First-principles data

La3AlGe (space group C2/m)
functional: r²SCAN
quadrupole coupling size (Ge): 12.8 MHz
highest NQR line (Ge): 2.12 MHz

C21H14FIO2S (space group P-1)
functional: r2SCAN+rVV10
quadrupole coupling size (I): 1755 MHz
highest NQR line (I): 526 MHz
field gradient Vzz (F): 27.3 ×10²¹ V/m²
field gradient's asymmetry (F): 0.20

MgPd2Ga2 (space group C2/c)
functional: r²SCAN
quadrupole coupling size (Pd): 113 MHz
highest NQR line (Pd): 30.3 MHz
field gradient Vzz (Ga): -4.80 ×10²¹ V/m²
field gradient's asymmetry (Ga): 0.95
quadrupole coupling size (Ga): 19.8 MHz
highest NQR line (Ga): 11.3 MHz

Na2ZnGeO4 (space group Pc)
functional: r²SCAN
quadrupole coupling size (Ge): 3.59 MHz
highest NQR line (Ge): 0.591 MHz

Mg2Pd3In3 (space group P63/mcm)
functional: r²SCAN
quadrupole coupling size (Pd): 83.8 MHz
highest NQR line (Pd): 22.6 MHz
field gradient Vzz (In): 13.6 ×10²¹ V/m²
field gradient's asymmetry (In): 0.81
quadrupole coupling size (In): 254 MHz
highest NQR line (In): 40.1 MHz

Ag2MnAsS4 (space group I-4)
functional: r²SCAN
quadrupole coupling size (As): 2.82 MHz
highest NQR line (As): 1.41 MHz
field gradient Vzz (S): 14.2 ×10²¹ V/m²
field gradient's asymmetry (S): 0.02
quadrupole coupling size (S): 23.8 MHz
highest NQR line (S): 11.9 MHz

LaMgZn (space group Pmma)
functional: r²SCAN
quadrupole coupling size (Mg): 6.76 MHz
highest NQR line (Mg): 2.02 MHz
field gradient Vzz (Zn): 2.87 ×10²¹ V/m²
field gradient's asymmetry (Zn): 0.46
quadrupole coupling size (Zn): 8.47 MHz
highest NQR line (Zn): 2.45 MHz

Cs2Li2HfSe4 (space group C222)
functional: r2SCAN+rVV10
quadrupole coupling size (Hf): 306 MHz
highest NQR line (Hf): 65.5 MHz
field gradient Vzz (Se): 3.80 ×10²¹ V/m²
field gradient's asymmetry (Se): 0.80

LaHO (space group P4/nmm)
functional: r²SCAN
quadrupole coupling size (H): 0.0046 MHz
highest NQR line (H): 0.0039 MHz

LuTiSi (space group P4/nmm)
functional: r²SCAN
quadrupole coupling size (Ti): 4.63 MHz
highest NQR line (Ti): 0.993 MHz
field gradient Vzz (Si): 0.23 ×10²¹ V/m²
field gradient's asymmetry (Si): 0.00

ZnMnTi(PO4)3 (space group Cc)
functional: r2SCAN+U
quadrupole coupling size (Mn): 61.3 MHz
highest NQR line (Mn): 18.0 MHz
field gradient Vzz (Ti): -1.20 ×10²¹ V/m²
field gradient's asymmetry (Ti): 0.53
quadrupole coupling size (Ti): 7.14 MHz
highest NQR line (Ti): 1.49 MHz

Na2BeS2 (space group Ibam)
functional: r²SCAN
quadrupole coupling size (Be): 0.0083 MHz
highest NQR line (Be): 0.0043 MHz
field gradient Vzz (S): -4.24 ×10²¹ V/m²
field gradient's asymmetry (S): 0.13
quadrupole coupling size (S): 7.11 MHz
highest NQR line (S): 3.56 MHz

LaInGa (space group Imma)
functional: r²SCAN
quadrupole coupling size (In): 20.8 MHz
highest NQR line (In): 3.36 MHz
field gradient Vzz (Ga): -0.60 ×10²¹ V/m²
field gradient's asymmetry (Ga): 0.92
quadrupole coupling size (Ga): 2.49 MHz
highest NQR line (Ga): 1.41 MHz

ScTi2Ir9 (space group P4/mmm)
functional: r²SCAN
quadrupole coupling size (Ti): 1.10 MHz
highest NQR line (Ti): 0.236 MHz

Ti6Nb2Al (space group C2/m)
functional: r²SCAN
quadrupole coupling size (Al): 1.68 MHz
highest NQR line (Al): 0.463 MHz

RbK2OBr (space group P4/mmm)
functional: r2SCAN+rVV10
quadrupole coupling size (K): 14.6 MHz
highest NQR line (K): 7.32 MHz
field gradient Vzz (O): -0.65 ×10²¹ V/m²
field gradient's asymmetry (O): 0.00
quadrupole coupling size (O): 0.401 MHz
highest NQR line (O): 0.120 MHz